r2SCAN run on Sn4Pt3NiLa2 in P-4m2 finished: energy width ΔE of the hyperbolic window = 0.00 eV, average interband ε₂ between 800 and 2500 nm = 28
r2SCAN shifted to the HSE06 gap run on Ti2AlKO6 in C2/c finished: E_onset (direct absorption, α = 1/μm) = 5.06 eV, calculated optical absorption onset relative to Eg = 0.03 eV, E_onset (direct absorption, α = 10/μm) = 5.36 eV, α at 589 nm (direct transitions only) = 0.00 per μm, maximum theoretical PV efficiency for a 0.5-micrometer-thick absorber (direct absorption only) = 0.0 %
r2SCAN+rVV10 run on In2BaBr6 in R3 finished: mean net atomic charge of Ba from Bader analysis = 1.61 e, mean net atomic charge of In from Bader analysis = 1.14 e, mean net atomic charge of Br from Bader analysis = -0.65 e
r2SCAN run on SrZnAsO5H in P212121 finished: hull distance = 0.0 meV per atom, cohesive energy = 4.50 eV atom⁻¹, ρ_calc = 4.79 g/cm3